DFT results

Formula & Symmetry & Case & Functional & Remark & Result & experiment \\
\hline
tetragonal AlNi$_{4}$ & I4/m & - & EAM (force field) & - & isotropic shear modulus μ (Hill approximation) 53.47 GPa; polycrystalline Young's modulus (Hill) 141.0 GPa; stiffness matrix element C11 187.5 GPa; stiffness matrix element C12 91.30 GPa; stiffness matrix element C13 109.5 GPa; stiffness matrix element C33 169.1 GPa & - \\
rhombohedral Ge$_{3}$Pb & R3m & - & PET-OMAD-S (machine-learned potential) & - & isotropic shear modulus μ (Hill approximation) 21.25 GPa; polycrystalline Young's modulus (Hill) 55.63 GPa; stiffness matrix element C11 78.34 GPa; stiffness matrix element C12 33.18 GPa; stiffness matrix element C13 30.97 GPa; stiffness matrix element C33 90.28 GPa & - \\
monoclinic As$_{4}$In$_{6}$NP & Pm & - & MACE-MPA-0 (machine-learned potential) & - & isotropic shear modulus μ (Hill approximation) 23.48 GPa; polycrystalline Young's modulus (Hill) 62.38 GPa; Poisson's ratio (Voigt–Reuss–Hill average) 0.328; H$_{V}$ (empirical estimate) 3.546 GPa; longitudinal wave speed c$_{L}$ in a polycrystal 4.114 km s⁻¹; transverse sound velocity v$_{t}$ of the polycrystalline aggregate 2.080 km s⁻¹ & - \\
trigonal Ag$_{3}$Al$_{6}$Cu & P3m1 & - & MACE-MPA-0 (machine-learned potential) & - & isotropic shear modulus μ (Hill approximation) 12.28 GPa; polycrystalline Young's modulus (Hill) 34.93 GPa; stiffness matrix element C11 107.9 GPa; stiffness matrix element C12 72.80 GPa; stiffness matrix element C13 54.14 GPa; stiffness matrix element C33 102.4 GPa & - \\
hexagonal AuC$_{2}$CdHf$_{4}$ & P$\bar{6}$m2 & - & MACE-MPA-0 (machine-learned potential) & - & isotropic shear modulus μ (Hill approximation) 60.38 GPa; polycrystalline Young's modulus (Hill) 155.4 GPa; stiffness matrix element C11 221.0 GPa; stiffness matrix element C12 83.84 GPa; stiffness matrix element C13 73.43 GPa; stiffness matrix element C33 191.9 GPa & - \\
orthorhombic Fe$_{2}$Mn$_{3}$NiPt$_{2}$ & Amm2 & - & PET-OMat-S (machine-learned potential) & doubtful: it relaxed to a cell whose proportions differ from the given one's by over 8% & isotropic shear modulus μ (Hill approximation) 70.19 GPa; polycrystalline Young's modulus (Hill) 174.2 GPa; Poisson's ratio (Voigt–Reuss–Hill average) 0.241; longitudinal wave speed c$_{L}$ in a polycrystal 4.228 km s⁻¹; transverse sound velocity v$_{t}$ of the polycrystalline aggregate 2.469 km s⁻¹; Θ$_{D}$ (elastic) 346.0 K & - \\
cubic In$_{2}$Se & Pn$\bar{3}$m & - & SOGGA11 & - & isotropic shear modulus μ (Hill approximation) 2.38 GPa; polycrystalline Young's modulus (Hill) 6.66 GPa; stiffness matrix element C11 11.77 GPa; stiffness matrix element C12 10.15 GPa; stiffness matrix element C44 4.73 GPa & - \\
YCuTe2 & P-3m1 & - & PBEsol & - & isotropic shear modulus μ (Hill approximation) 26.62 GPa; polycrystalline Young's modulus (Hill) 70.06 GPa; stiffness matrix element C11 95.99 GPa; stiffness matrix element C12 38.10 GPa; stiffness matrix element C13 46.02 GPa; stiffness matrix element C33 124.7 GPa & - \\
monoclinic CaK$_{2}$Mn$_{2}$Te$_{4}$ & Cm & - & PET-OMat-S (machine-learned potential) & - & isotropic shear modulus μ (Hill approximation) 9.93 GPa; polycrystalline Young's modulus (Hill) 25.41 GPa; Poisson's ratio (Voigt–Reuss–Hill average) 0.279; longitudinal wave speed c$_{L}$ in a polycrystal 2.861 km s⁻¹; transverse sound velocity v$_{t}$ of the polycrystalline aggregate 1.583 km s⁻¹; Θ$_{D}$ (elastic) 161.5 K & - \\
tetragonal BCuGeS$_{4}$ & I$\bar{4}$ & - & PET-MAD-S 1.6 (machine-learned potential) & - & isotropic shear modulus μ (Hill approximation) 34.50 GPa; polycrystalline Young's modulus (Hill) 87.91 GPa; stiffness matrix element C11 95.49 GPa; stiffness matrix element C12 34.33 GPa; stiffness matrix element C13 58.74 GPa; stiffness matrix element C33 96.50 GPa & - \\
NiF3 & Pm-3m & on the lattice of TiF3 & MACE-MPA-0 (machine-learned potential) & doubtful: a control may not isolate what it is meant to, or may not be quite as described & isotropic shear modulus μ (Hill approximation) 36.19 GPa; polycrystalline Young's modulus (Hill) 85.71 GPa; stiffness matrix element C11 115.8 GPa; stiffness matrix element C12 9.91 GPa; stiffness matrix element C44 27.93 GPa & - \\
Hg3ZnSTe3 & R3m & - & LDA & - & isotropic shear modulus μ (Hill approximation) 15.69 GPa; polycrystalline Young's modulus (Hill) 42.70 GPa; stiffness matrix element C11 77.88 GPa; stiffness matrix element C12 43.46 GPa; stiffness matrix element C13 33.44 GPa; stiffness matrix element C33 84.53 GPa & - \\
trigonal In$_{3}$N$_{6}$Sc$_{2}$Y & P3m1 & - & r²SCAN & - & isotropic shear modulus μ (Hill approximation) 111.7 GPa; polycrystalline Young's modulus (Hill) 280.1 GPa; stiffness matrix element C11 368.8 GPa; stiffness matrix element C12 113.0 GPa; stiffness matrix element C13 95.97 GPa & - \\
tetragonal Ag$_{2}$Ir$_{5}$ & I4/mmm & - & PET-OMat-S (machine-learned potential) & - & isotropic shear modulus μ (Hill approximation) 100.4 GPa; polycrystalline Young's modulus (Hill) 259.9 GPa; stiffness matrix element C11 439.6 GPa; stiffness matrix element C12 104.4 GPa; stiffness matrix element C13 142.5 GPa; stiffness matrix element C33 269.6 GPa & - \\
ZrNi2Sn & P63/mmc & - & SevenNet-l3i5 (machine-learned potential) & - & isotropic shear modulus μ (Hill approximation) 32.42 GPa; polycrystalline Young's modulus (Hill) 89.78 GPa; stiffness matrix element C11 181.0 GPa; stiffness matrix element C12 131.4 GPa; stiffness matrix element C13 93.77 GPa; stiffness matrix element C33 173.0 GPa & - \\
CuNiAl & P3m1 & - & PET-OMat-S (machine-learned potential) & - & isotropic shear modulus μ (Hill approximation) 52.87 GPa; polycrystalline Young's modulus (Hill) 140.0 GPa; stiffness matrix element C11 191.4 GPa; stiffness matrix element C12 98.38 GPa; stiffness matrix element C13 92.02 GPa; stiffness matrix element C33 247.5 GPa & - \\
Pt5Al & P4/mmm & - & EAM (force field) & - & isotropic shear modulus μ (Hill approximation) 57.60 GPa; polycrystalline Young's modulus (Hill) 159.5 GPa; stiffness matrix element C11 332.8 GPa; stiffness matrix element C12 183.7 GPa; stiffness matrix element C13 197.5 GPa; stiffness matrix element C33 259.5 GPa & - \\
BiGaSeO6 & P312 & on the lattice of BiGaTeO6 & PET-OMAD-S+D3(BJ) (machine-learned potential) & - & isotropic shear modulus μ (Hill approximation) 55.21 GPa; polycrystalline Young's modulus (Hill) 139.7 GPa; stiffness matrix element C11 202.8 GPa; stiffness matrix element C12 83.83 GPa; stiffness matrix element C13 49.21 GPa; stiffness matrix element C33 144.5 GPa & - \\
Ca3LaPd4 & P4/mmm & - & MACE-MPA-0 (machine-learned potential) & - & isotropic shear modulus μ (Hill approximation) 21.30 GPa; polycrystalline Young's modulus (Hill) 56.67 GPa; stiffness matrix element C11 84.02 GPa; stiffness matrix element C12 41.75 GPa; stiffness matrix element C13 40.55 GPa; stiffness matrix element C33 86.96 GPa & - \\
monoclinic Hf$_{4}$MoN$_{4}$V & Cm & - & MACE-MPA-0 (machine-learned potential) & - & isotropic shear modulus μ (Hill approximation) 115.9 GPa; polycrystalline Young's modulus (Hill) 299.8 GPa; Poisson's ratio (Voigt–Reuss–Hill average) 0.294; longitudinal wave speed c$_{L}$ in a polycrystal 5.776 km s⁻¹; transverse sound velocity v$_{t}$ of the polycrystalline aggregate 3.122 km s⁻¹; Θ$_{D}$ (elastic) 443.4 K & - \\
rhombohedral AuF$_{6}$Ir & R$\bar{3}$ & - & SevenNet-0 (machine-learned potential) & doubtful: it relaxed to a cell whose proportions differ from the given one's by over 8% & isotropic shear modulus μ (Hill approximation) 5.66 GPa; polycrystalline Young's modulus (Hill) 14.64 GPa; stiffness matrix element C11 15.77 GPa; stiffness matrix element C12 4.66 GPa; stiffness matrix element C13 16.52 GPa; stiffness matrix element C33 37.69 GPa & - \\
tetragonal CsO$_{4}$OsRb & I$\bar{4}$ & - & r²SCAN & - & isotropic shear modulus μ (Hill approximation) 2.93 GPa; polycrystalline Young's modulus (Hill) 8.28 GPa; stiffness matrix element C11 27.10 GPa; stiffness matrix element C12 12.74 GPa; stiffness matrix element C13 11.50 GPa & - \\
orthorhombic Fe$_{5}$PdPt$_{6}$ & Immm & - & SevenNet-l3i5 (machine-learned potential) & - & isotropic shear modulus μ (Hill approximation) 48.88 GPa; polycrystalline Young's modulus (Hill) 136.0 GPa; Poisson's ratio (Voigt–Reuss–Hill average) 0.391; longitudinal wave speed c$_{L}$ in a polycrystal 4.230 km s⁻¹; transverse sound velocity v$_{t}$ of the polycrystalline aggregate 1.790 km s⁻¹; Θ$_{D}$ (elastic) 249.3 K & - \\
hexagonal BaBrHO & P6$_{3}$mc & - & PBEsol & - & isotropic shear modulus μ (Hill approximation) 9.04 GPa; polycrystalline Young's modulus (Hill) 24.73 GPa; stiffness matrix element C11 51.95 GPa; stiffness matrix element C12 26.11 GPa; stiffness matrix element C13 16.95 GPa & - \\
InGa2Sb3 & Imm2 & - & PET-OMat-S (machine-learned potential) & - & isotropic shear modulus μ (Hill approximation) 23.40 GPa; polycrystalline Young's modulus (Hill) 59.06 GPa; Poisson's ratio (Voigt–Reuss–Hill average) 0.262; H$_{V}$ (empirical estimate) 3.533 GPa; longitudinal wave speed c$_{L}$ in a polycrystal 3.683 km s⁻¹; transverse sound velocity v$_{t}$ of the polycrystalline aggregate 2.092 km s⁻¹ & - \\
MgScAg2 & P4/mmm & - & PET-OMat-S (machine-learned potential) & - & isotropic shear modulus μ (Hill approximation) 25.40 GPa; polycrystalline Young's modulus (Hill) 67.53 GPa; stiffness matrix element C11 81.14 GPa; stiffness matrix element C12 55.26 GPa; stiffness matrix element C13 58.81 GPa; stiffness matrix element C33 85.90 GPa & - \\
trigonal C$_{2}$Pb$_{2}$Ta$_{3}$Ti & P3m1 & at the lattice parameters of Ta$_{3}$TiC$_{2}$Ge$_{2}$ & PET-OMat-S (machine-learned potential) & - & isotropic shear modulus μ (Hill approximation) 124.5 GPa; polycrystalline Young's modulus (Hill) 327.0 GPa; stiffness matrix element C11 396.1 GPa; stiffness matrix element C12 197.6 GPa; stiffness matrix element C13 251.4 GPa; stiffness matrix element C33 465.4 GPa & - \\
tetragonal PbS & I4/mmm & - & r²SCAN+rVV10 & - & isotropic shear modulus μ (Hill approximation) 33.05 GPa; polycrystalline Young's modulus (Hill) 83.91 GPa & PbS (galena, Fm-3m): shear modulus = 31.9 GPa (single crystal, 298 K); PbS (rock salt, Fm-3m): Young's modulus = 70.2 GPa (ultrasonic sound velocity) \\
Ca4NiSe5 & R-3m & - & MACE-MPA-0 (machine-learned potential) & - & isotropic shear modulus μ (Hill approximation) 21.44 GPa; polycrystalline Young's modulus (Hill) 56.36 GPa; stiffness matrix element C11 73.78 GPa; stiffness matrix element C12 45.46 GPa; stiffness matrix element C13 33.04 GPa; stiffness matrix element C33 84.56 GPa & - \\
V3Re2Al & P4/mmm & - & PET-OMat-S (machine-learned potential) & - & isotropic shear modulus μ (Hill approximation) 99.68 GPa; polycrystalline Young's modulus (Hill) 258.5 GPa; stiffness matrix element C11 352.9 GPa; stiffness matrix element C12 153.7 GPa; stiffness matrix element C13 157.8 GPa; stiffness matrix element C33 275.6 GPa & - \\
orthorhombic Ge$_{2}$SeSnTe$_{2}$ & Immm & - & PET-OMat-S (machine-learned potential) & - & isotropic shear modulus μ (Hill approximation) 20.28 GPa; polycrystalline Young's modulus (Hill) 52.91 GPa; Poisson's ratio (Voigt–Reuss–Hill average) 0.304; longitudinal wave speed c$_{L}$ in a polycrystal 3.452 km s⁻¹; transverse sound velocity v$_{t}$ of the polycrystalline aggregate 1.831 km s⁻¹; Θ$_{D}$ (elastic) 202.2 K & - \\
tetragonal AgAuH$_{6}$Rb$_{2}$ & I4/mmm & - & PET-MAD-S 1.6 (machine-learned potential) & - & isotropic shear modulus μ (Hill approximation) 18.34 GPa; polycrystalline Young's modulus (Hill) 41.50 GPa; stiffness matrix element C11 44.97 GPa; stiffness matrix element C12 4.05 GPa; stiffness matrix element C13 5.64 GPa; stiffness matrix element C33 48.64 GPa & - \\